compound  case  functional  nearest Si neighbour distance from the Mo solute [angstrom]  nearest W neighbour distance from the Mo solute [angstrom]  Bader charge on the Mo solute atom [e]  Hirshfeld magnetic moment on the Mo solute atom [Bohr magnetons]  Voronoi volume of the Mo solute [Å³]
Mo substitution for Si at the (114)[1-10] symmetric tilt GB in C11b-type WSi<sub>2</sub>  most favorable segregation site, 1 solute per 0.82 nm²  r²SCAN  2.31  2.66  0.02  0.00  13.9